DFT results

formula	symmetry	functional	remark	result
Lu5In	No. 123	r²SCAN	-	elastic constant C33 64.11 GPa; elastic constant C44 35.75 GPa; Poisson's ratio (Hill) 0.280; longitudinal wave velocity of the polycrystalline aggregate 2.898 km s⁻¹; vt (polycrystal) 1.601 km s⁻¹; θD^el 175.7 K
Ti2RhPtZn2	P-6m2	PBEsol	-	elastic constant C33 299.8 GPa; elastic constant C44 28.73 GPa; Poisson's ratio (Hill) 0.369; longitudinal wave velocity of the polycrystalline aggregate 4.927 km s⁻¹; vt (polycrystal) 2.246 km s⁻¹; θD^el 310.6 K
Zr2CoAl8	No. 123	PBEsol	-	elastic constant C33 229.1 GPa; elastic constant C44 76.26 GPa; Poisson's ratio (Hill) 0.224; longitudinal wave velocity of the polycrystalline aggregate 7.176 km s⁻¹; vt (polycrystal) 4.280 km s⁻¹; θD^el 557.4 K
Sc2NbAlC	P4/mmm	PBEsol	-	elastic constant C33 343.7 GPa; elastic constant C44 83.67 GPa; isotropically averaged Drude plasma energy 3.807 eV; intraband plasma energy for polarisation parallel to the basal plane 3.559 eV; c-axis Drude plasma frequency 4.260 eV; direction-averaged ρλ 14.50 10⁻¹⁶ Ω m²
SrMgAu2Sn	No. 119	HSE06	-	elastic constant C33 88.99 GPa; elastic constant C44 22.83 GPa; Poisson's ratio (Hill) 0.348; longitudinal wave velocity of the polycrystalline aggregate 3.272 km s⁻¹; vt (polycrystal) 1.579 km s⁻¹; θD^el 182.0 K
Sc4Zr	I4/m	HSE06	-	elastic constant C33 86.53 GPa; elastic constant C44 43.30 GPa; Poisson's ratio (Hill) 0.292; longitudinal wave velocity of the polycrystalline aggregate 5.263 km s⁻¹; vt (polycrystal) 2.851 km s⁻¹; θD^el 324.9 K
V4InSiC2	No. 187	PBEsol	-	elastic constant C33 319.5 GPa; elastic constant C44 150.1 GPa; Poisson's ratio (Hill) 0.237; longitudinal wave velocity of the polycrystalline aggregate 7.434 km s⁻¹; vt (polycrystal) 4.362 km s⁻¹; θD^el 628.9 K
Pd5SnAs	P4/mmm	PBEsol	-	elastic constant C33 225.7 GPa; elastic constant C44 55.76 GPa; Poisson's ratio (Hill) 0.376; longitudinal wave velocity of the polycrystalline aggregate 4.667 km s⁻¹; vt (polycrystal) 2.082 km s⁻¹; θD^el 278.1 K
Ca2Sn2GeP	No. 99	PBEsol	-	elastic constant C33 91.06 GPa; elastic constant C44 16.53 GPa; isotropically averaged Drude plasma energy 3.635 eV; intraband plasma energy for polarisation parallel to the basal plane 4.042 eV; c-axis Drude plasma frequency 2.639 eV; direction-averaged ρλ 23.31 10⁻¹⁶ Ω m²
VWSi2C4	No. 156	PBEsol	-	elastic constant C33 439.5 GPa; elastic constant C44 66.20 GPa; Poisson's ratio (Hill) 0.312; longitudinal wave velocity of the polycrystalline aggregate 7.536 km s⁻¹; vt (polycrystal) 3.937 km s⁻¹; θD^el 588.8 K
Ba3Hf2PbO9	No. 164	PBEsol	-	elastic constant C33 258.7 GPa; elastic constant C44 94.40 GPa; Poisson's ratio (Hill) 0.258; longitudinal wave velocity of the polycrystalline aggregate 5.668 km s⁻¹; vt (polycrystal) 3.239 km s⁻¹; θD^el 437.0 K
NbIr4	No. 87	PBEsol	-	elastic constant C33 523.5 GPa; elastic constant C44 239.7 GPa; Poisson's ratio (Hill) 0.264; longitudinal wave velocity of the polycrystalline aggregate 5.522 km s⁻¹; vt (polycrystal) 3.127 km s⁻¹; θD^el 423.5 K
AlGa3O4F4	No. 187	HSE06	-	elastic constant C33 420.4 GPa; elastic constant C44 55.19 GPa; Poisson's ratio (Hill) 0.314; longitudinal wave velocity of the polycrystalline aggregate 7.601 km s⁻¹; vt (polycrystal) 3.956 km s⁻¹; θD^el 586.5 K
Sc2CdO4	No. 160	PBEsol	-	elastic constant C33 238.3 GPa; elastic constant C44 21.35 GPa; Poisson's ratio (Hill) 0.394; longitudinal wave velocity of the polycrystalline aggregate 6.416 km s⁻¹; vt (polycrystal) 2.688 km s⁻¹; θD^el 383.9 K
YScB4	P6/mmm	HSE12	-	elastic constant C33 397.9 GPa; elastic constant C44 187.2 GPa; Poisson's ratio (Hill) 0.116; longitudinal wave velocity of the polycrystalline aggregate 9.952 km s⁻¹; vt (polycrystal) 6.560 km s⁻¹; θD^el 963.3 K
NbPt3	No. 194	PBEsol	-	elastic constant C33 449.3 GPa; elastic constant C44 75.34 GPa; Poisson's ratio (Hill) 0.329; longitudinal wave velocity of the polycrystalline aggregate 4.833 km s⁻¹; vt (polycrystal) 2.438 km s⁻¹; θD^el 327.1 K
Ta2Pt3	No. 139	PBEsol	-	elastic constant C33 420.5 GPa; elastic constant C44 136.7 GPa; Poisson's ratio (Hill) 0.317; longitudinal wave velocity of the polycrystalline aggregate 4.546 km s⁻¹; vt (polycrystal) 2.352 km s⁻¹; θD^el 312.9 K
TiMoS2Te2	No. 156	rVV10	-	elastic constant C33 47.22 GPa; elastic constant C44 7.91 GPa; Poisson's ratio (Hill) 0.301
MgSc2HfO6	No. 148	PBEsol	-	elastic constant C33 142.1 GPa; elastic constant C44 42.70 GPa; Poisson's ratio (Hill) 0.253; longitudinal wave velocity of the polycrystalline aggregate 6.395 km s⁻¹; vt (polycrystal) 3.675 km s⁻¹; θD^el 530.5 K
CrNbWN3	No. 156	PBEsol	not the ground state; doubtful	elastic constant C33 789.0 GPa; elastic constant C44 140.1 GPa; Poisson's ratio (Hill) 0.268; longitudinal wave velocity of the polycrystalline aggregate 7.620 km s⁻¹; vt (polycrystal) 4.288 km s⁻¹; θD^el 668.2 K
Ba3HfSnPbO9	No. 156	PBEsol	-	elastic constant C33 252.7 GPa; elastic constant C44 91.53 GPa; Poisson's ratio (Hill) 0.253; longitudinal wave velocity of the polycrystalline aggregate 5.713 km s⁻¹; vt (polycrystal) 3.287 km s⁻¹; θD^el 444.4 K
CaWSe4	No. 88	r²SCAN	-	elastic constant C33 30.69 GPa; elastic constant C44 6.19 GPa; highest phonon frequency at q = 0 for the cell used in the calculation 313.7 cm⁻¹; Poisson's ratio (Hill) 0.378; longitudinal wave velocity of the polycrystalline aggregate 2.890 km s⁻¹; vt (polycrystal) 1.280 km s⁻¹
Ru4Al3Ge	P4/mmm	PBEsol	-	elastic constant C33 360.9 GPa; elastic constant C44 93.85 GPa; Poisson's ratio (Hill) 0.302; longitudinal wave velocity of the polycrystalline aggregate 6.425 km s⁻¹; vt (polycrystal) 3.424 km s⁻¹; θD^el 481.5 K
Cs2InScS4	No. 164	HSE06	-	elastic constant C33 97.50 GPa; elastic constant C44 23.11 GPa; Poisson's ratio (Hill) 0.272; longitudinal wave velocity of the polycrystalline aggregate 4.342 km s⁻¹; vt (polycrystal) 2.429 km s⁻¹; θD^el 270.6 K
Zn4SeTe3	P4/mmm	HSE06	-	elastic constant C33 85.06 GPa; elastic constant C44 29.88 GPa; Poisson's ratio (Hill) 0.293; longitudinal wave velocity of the polycrystalline aggregate 3.857 km s⁻¹; vt (polycrystal) 2.088 km s⁻¹; θD^el 245.4 K
Sc3NiZn2	No. 123	PBEsol	-	elastic constant C33 121.5 GPa; elastic constant C44 59.01 GPa; isotropically averaged Drude plasma energy 4.453 eV; intraband plasma energy for polarisation parallel to the basal plane 4.617 eV; c-axis Drude plasma frequency 4.106 eV; direction-averaged ρλ 10.60 10⁻¹⁶ Ω m²
Cu3Co	R-3m	PBEsol	-	elastic constant C33 384.4 GPa; elastic constant C44 37.65 GPa; largest local magnetic moment (spin contribution) 1.425 Bohr magnetons
Zr3Zn2In	P4/mmm	PBEsol	-	elastic constant C33 152.0 GPa; elastic constant C44 77.14 GPa; Poisson's ratio (Hill) 0.307; longitudinal wave velocity of the polycrystalline aggregate 4.761 km s⁻¹; vt (polycrystal) 2.511 km s⁻¹; θD^el 313.8 K
CsNa2ScCl6	No. 146	PBEsol	-	elastic constant C33 28.19 GPa; elastic constant C44 5.91 GPa; Poisson's ratio (Hill) 0.323; longitudinal wave velocity of the polycrystalline aggregate 3.064 km s⁻¹; vt (polycrystal) 1.565 km s⁻¹; θD^el 172.4 K
LaZrCu2Ga2	No. 187	PBEsol	-	elastic constant C33 122.3 GPa; elastic constant C44 41.60 GPa; isotropically averaged Drude plasma energy 2.892 eV; intraband plasma energy for polarisation parallel to the basal plane 3.135 eV; direction-averaged ρλ 16.78 10⁻¹⁶ Ω m²; basal-plane resistivity scaling figure of merit (ρ0λ) 17.70 10⁻¹⁶ Ω m²
YFe2Ga2C	No. 123	HSE06	-	elastic constant C33 238.5 GPa; elastic constant C44 116.3 GPa; Poisson's ratio (Hill) 0.211; longitudinal wave velocity of the polycrystalline aggregate 6.680 km s⁻¹; vt (polycrystal) 4.045 km s⁻¹; θD^el 561.2 K
HfTiIr2Cu2Ga2	No. 115	PBEsol	-	elastic constant C33 204.1 GPa; elastic constant C44 66.69 GPa; Poisson's ratio (Hill) 0.422; longitudinal wave velocity of the polycrystalline aggregate 4.308 km s⁻¹; vt (polycrystal) 1.586 km s⁻¹; θD^el 220.1 K